Compound	Case	Method	Remark	Shortest bond length Ni-Si [Å]	Longest bond length Ni-Si [Å]	Bond length Ni-Al (to the adsorbate) [Å]
bare NiSi(010), in the setting Pnma, whose b is the shortest axis	surface Ni atom (bonded to 5 Si, and to Al of the adsorbate; 0.1 Å below the adsorbate-free surface's top heavy atom) beside intact adsorbed AlEt3, coverage 0.89 per nm²	r²SCAN+rVV10	the thin slab distorts; the surface is metastable, as it has a lower form; at best metastable, as a reacted form is lower	2.27	2.53	2.59